diamond-cubic Ge in Fd-3m, In on Ge's site next to S on Ge's site, in its lowest form at each charge by HSE06 → lowest eigenvalue of the elastic dipole tensor in charge state -1, with the Fermi level at the VBM (positive for lattice expansion) 0.2 eV, intermediate principal value of the force dipole tensor (elastic dipole, positive for dilation of the crystal) in the -1 charge state, E_F at the valence band top 2.7 eV, P_1 in the -1 charge state for E_F = E_v (elastic dipole principal values ordered P_1 ≥ P_2 ≥ P_3, positive for dilatation of the crystal) 13.8 eV
thermal ALD of Mo5Si3 on Si-terminated Mo5Si3(110) from MoH2Cp2, then SiCl4, then H2, doses: 10 Pa for 2 s then 100 Pa for 10 s then 100 Pa for 10 s, with 5 s purges by a mean-field microkinetic model on rev-vdW-DF2 (worse than guessing on published processes) (remark: this model missed its lab check; the model has no sink for the precursor's carbon, so any that stays limits growth; some by-products' volatility is assumed; no growth of Mo5Si3; that may be false, as this functional puts deposition too far uphill) → net Mo growth per cycle at 100 °C 0.00 atoms/nm², net Si growth per cycle at 100 °C 0.00 atoms/nm², net Mo growth per cycle at 200 °C 0.00 atoms/nm², net Si growth per cycle at 200 °C 0.00 atoms/nm²